Calculated properties

We ran PBEsol ΔSCF on r2SCAN geometries on Ir in an interstitial position in m-HfO<sub>2</sub> (charge +1, atom: Ir with 4 O at 2.05 to 2.06 Å and 2 Hf at 2.54 Å, part of the defect) (remark: such values missed their lab check, which had only other elements; the frozen core may make Ir's shifts too large) and found that its Ir 4f core-level shift with respect to Ir_Hf in the -1 charge state is -0.60 eV.
When Ir in an interstitial position in alpha-Al<sub>2</sub>O<sub>3</sub> (No. 167) (charge -1, atom: Ir with 3 O at 1.99 to 2.41 Å and 3 Al at 2.20 to 2.29 Å, part of the defect) is calculated with HSE06 ΔSCF on r2SCAN geometries (remark: such values missed their lab check, which had only other elements; the frozen core may make Ir's shifts too large), the Ir 4f core-level shift with respect to Ir_Al in the 0 charge state is -4.36 eV.